Simulation summary

Within r2SCAN+rVV10 with HSE06 band edges, F-43m GaN(110) on Fm-3m CaF2(110) is found to have a valence band offset ΔE_v (positive if lower in CaF2) of 3.77 eV and a conduction band offset ΔE_c (positive if lower in CaF2) of -2.72 eV.

Pbca ZnSb(001) on Fm-3m Ar(111) was studied in r2SCAN+rVV10 with HSE06 band edges, where its valence band offset ΔE_v (positive if lower in Ar) equals 6.48 eV.

Within r2SCAN+rVV10 with HSE06 band edges, the hexagonal Si3N4(0001)/hexagonal BN(0001) heterointerface, coincidence cell 2 is found to have a valence band offset ΔE_v (positive if lower in BN) of 0.291 eV and a conduction band offset ΔE_c (positive if lower in BN) of 0.565 eV.

Within r2SCAN+rVV10 with HSE06 band edges, the tetragonal HfO2(001)/ZnO(10-10) heterointerface is found to have a valence band offset ΔE_v (positive if lower in ZnO) of -1.11 eV and a conduction band offset ΔE_c (positive if lower in ZnO) of 2.67 eV. Measurements on the interface of HfO2 with ZnO find a conduction band offset of 2.29 eV (HfO2's edge is the higher).

Within r2SCAN+rVV10 with HSE06 band edges, the BaO2(110)/ε-GaSe(0001) heterointerface, coincidence cell 2 is found to have a valence band offset ΔE_v (positive if lower in GaSe) of 0.449 eV and a conduction band offset ΔE_c (positive if lower in GaSe) of 2.53 eV.

Within r2SCAN+rVV10 with HSE06 band edges, F-43m GaP(100) on C2/c Y2MoO6(100) is found to have a valence band offset ΔE_v (positive if lower in Y2MoO6) of 2.59 eV and a conduction band offset ΔE_c (positive if lower in Y2MoO6) of 1.48 eV.

Within r2SCAN+rVV10 with HSE06 band edges, I41/a SrMoO4(101) on P63mc ZnO(10-10), fit 2 is found to have a valence band offset ΔE_v (positive if lower in ZnO) of -1.01 eV and a conduction band offset ΔE_c (positive if lower in ZnO) of 1.65 eV.

the Li2CN2(101)/trigonal SiO2(01-11) heterointerface was studied in r2SCAN+rVV10 with HSE06 band edges, where its valence band offset ΔE_v (positive if lower in SiO2) equals 2.41 eV and its conduction band offset ΔE_c (positive if lower in SiO2) equals -0.538 eV.

Within r2SCAN+rVV10 with HSE06 band edges, the CuBSe2(110)/monoclinic Ga2O3(100) heterointerface is found to have a valence band offset ΔE_v (positive if lower in Ga2O3) of 2.64 eV and a conduction band offset ΔE_c (positive if lower in Ga2O3) of 0.813 eV.

Cmcm InVO4(010) on R-3m YOF(01-12), fit 2 was studied in r2SCAN+rVV10 with HSE06 band edges, where its valence band offset ΔE_v (positive if lower in YOF) equals -0.910 eV and its conduction band offset ΔE_c (positive if lower in YOF) equals -2.92 eV.

Within r2SCAN+rVV10 with HSE06 band edges, the PbI2(0001) [4H polytype]/Si(111) heterointerface is found to have a valence band offset ΔE_v (positive if lower in Si) of -1.67 eV and a conduction band offset ΔE_c (positive if lower in Si) of -0.583 eV.

the WSe2(0001)/InGaAs2(112) [zincblende (110)] heterointerface was studied in r2SCAN+rVV10 with HSE06 band edges, where its valence band offset ΔE_v (positive if lower in InGaAs2) equals -0.198 eV and its conduction band offset ΔE_c (positive if lower in InGaAs2) equals 0.658 eV.

Within r2SCAN+rVV10 with HSE06 band edges, the K2Se3(010)/NaLuS2(10-14) heterointerface, coincidence cell 2 is found to have a valence band offset ΔE_v (positive if lower in NaLuS2) of 0.568 eV and a conduction band offset ΔE_c (positive if lower in NaLuS2) of -1.20 eV.

Within r2SCAN+rVV10 with HSE06 band edges, the BeSe(100)/CaO(100) heterointerface is found to have a valence band offset ΔE_v (positive if lower in CaO) of 2.03 eV and a conduction band offset ΔE_c (positive if lower in CaO) of 0.0584 eV.

Within r2SCAN+rVV10 with HSE06 band edges, the PbF2(110)/trigonal SiO2(01-11) heterointerface is found to have a valence band offset ΔE_v (positive if lower in SiO2) of 0.988 eV and a conduction band offset ΔE_c (positive if lower in SiO2) of -1.45 eV.

the La2TiO5(001)/ScPtSb(110) heterointerface was studied in r2SCAN+rVV10 with HSE06 band edges, where its valence band offset ΔE_v (positive if lower in ScPtSb) equals -4.02 eV and its conduction band offset ΔE_c (positive if lower in ScPtSb) equals 0.302 eV.

Within r2SCAN+rVV10 with HSE06 band edges, Cmcm Sr2Ta2O7(010) on F-43m LiAlSi(100) is found to have a valence band offset ΔE_v (positive if lower in LiAlSi) of -4.07 eV and a conduction band offset ΔE_c (positive if lower in LiAlSi) of -0.172 eV.

Within r2SCAN+rVV10 with HSE06 band edges, the RbErO2(0001)/ZnRh2O4(111) heterointerface (remark: 4f levels left out) is found to have a valence band offset ΔE_v (positive if lower in ZnRh2O4) of 0.0335 eV and a conduction band offset ΔE_c (positive if lower in ZnRh2O4) of 2.19 eV.

Within r2SCAN+rVV10 with HSE06 band edges, the BeO2H2(101)/rhombohedral Al2O3(0001) heterointerface is found to have a valence band offset ΔE_v (positive if lower in Al2O3) of -1.42 eV and a conduction band offset ΔE_c (positive if lower in Al2O3) of -2.01 eV.

the tetragonal HfO2(100)/CuAlS2(110) heterointerface was studied in r2SCAN+rVV10 with HSE06 band edges, where its valence band offset ΔE_v (positive if lower in CuAlS2) equals -3.18 eV and its conduction band offset ΔE_c (positive if lower in CuAlS2) equals -0.00975 eV.

Within r2SCAN+rVV10 with HSE06 band edges, the AlF3(10-14)/La2SiO5(100) heterointerface, coincidence cell 2 is found to have a valence band offset ΔE_v (positive if lower in La2SiO5) of -4.97 eV and a conduction band offset ΔE_c (positive if lower in La2SiO5) of -0.464 eV.

Within r2SCAN+rVV10 with HSE06 band edges, the WSe2(0001)/Ge(100) heterointerface, coincidence cell 2 is found to have a valence band offset ΔE_v (positive if lower in Ge) of -0.645 eV and a conduction band offset ΔE_c (positive if lower in Ge) of 0.0997 eV.

Within r2SCAN+rVV10 with HSE06 band edges, the Mg2SiO4(101)/CaH2(001) heterointerface is found to have a valence band offset ΔE_v (positive if lower in CaH2) of -1.57 eV and a conduction band offset ΔE_c (positive if lower in CaH2) of 1.08 eV.

Within r2SCAN+rVV10 with HSE06 band edges, R-3m Al4C3(0001) on F-43m BAs(111)A, fit 2 is found to have a valence band offset ΔE_v (positive if lower in BAs) of -1.30 eV and a conduction band offset ΔE_c (positive if lower in BAs) of -0.912 eV.

the TmN(100)/AlN(10-10) heterointerface was studied in r2SCAN+rVV10 with HSE06 band edges (remark: 4f levels left out), where its valence band offset ΔE_v (positive if lower in AlN) equals 1.35 eV and its conduction band offset ΔE_c (positive if lower in AlN) equals -3.36 eV.

Within r2SCAN+rVV10 with HSE06 band edges, Fd-3m Si(100) on I4/mmm Ba2ZrS4(001) is found to have a valence band offset ΔE_v (positive if lower in Ba2ZrS4) of 1.44 eV and a conduction band offset ΔE_c (positive if lower in Ba2ZrS4) of 1.19 eV.

the GeSb2Te4(0001)/PbF2(111) heterointerface was studied in r2SCAN+rVV10 with HSE06 band edges, where its valence band offset ΔE_v (positive if lower in PbF2) equals 3.04 eV and its conduction band offset ΔE_c (positive if lower in PbF2) equals -2.16 eV.

the PbTi3O7(100)/Ta3N5(001) heterointerface was studied in r2SCAN+rVV10 with HSE06 band edges, where its valence band offset ΔE_v (positive if lower in Ta3N5) equals -1.85 eV and its conduction band offset ΔE_c (positive if lower in Ta3N5) equals -0.797 eV.

the ZnGa2O4(100)/MgRh2O4(100) heterointerface was studied in r2SCAN+rVV10 with HSE06 band edges, where its valence band offset ΔE_v (positive if lower in MgRh2O4) equals -1.95 eV and its conduction band offset ΔE_c (positive if lower in MgRh2O4) equals -0.651 eV.

the MgAl2O4(100)/Cu2ZnSnSe4(100) heterointerface was studied in r2SCAN+rVV10 with HSE06 band edges, where its valence band offset ΔE_v (positive if lower in Cu2ZnSnSe4) equals -3.70 eV and its conduction band offset ΔE_c (positive if lower in Cu2ZnSnSe4) equals 2.80 eV.

Within r2SCAN+rVV10 with HSE06 band edges, the MgMoN2(10-10)/AgInS2(103) heterointerface is found to have a valence band offset ΔE_v (positive if lower in AgInS2) of 1.48 eV and a conduction band offset ΔE_c (positive if lower in AgInS2) of 1.31 eV.

the CdAs2O6(10-12)/Rb2TeCl6(100) heterointerface, coincidence cell 2 was studied in r2SCAN+rVV10 with HSE06 band edges, where its valence band offset ΔE_v (positive if lower in Rb2TeCl6) equals -2.73 eV and its conduction band offset ΔE_c (positive if lower in Rb2TeCl6) equals -1.59 eV.